Simulation summary

Within PBEsol+D3(BJ), a substitutional N impurity at the O site (N$_\text{O}$) (site 5 of 8) in triclinic SiO$_2$ (space group P1) (6.25% N doping) is found to have a net spin moment of the cell of 1 μB and a largest spin moment on one atom of 0.276 μB.